Calculations on MnFe2B4 in Immm with r²SCAN yield a net magnetic moment μ of 0.00 μB per atom.

With r2SCAN+U, we obtain for AgNiF3 in R-3c a net magnetic moment μ of 0.00 μB per atom.

With r2SCAN+U, we obtain for V2O3 in P1 a net magnetic moment μ of 0.00 μB per atom.

With r²SCAN, we obtain for MnZnGe in I4/mmm a net magnetic moment μ of 0.00 μB per atom.

With r2SCAN+rVV10, we obtain for KAgInBr6 in P312 a net magnetic moment μ of 0.11 μB per atom.

With r2SCAN+rVV10, we obtain for Cs2YUSe4 in P2/m a net magnetic moment μ of 0.38 μB per atom.

With r2SCAN+U+rVV10, we obtain for Np2VCl8 in C2/m a net magnetic moment μ of 0.45 μB per atom.

With r2SCAN+U+rVV10, we obtain for (NH4)2Ni(H2P2O7)2·2H2O in P-1 a net magnetic moment μ of 0.05 μB per atom.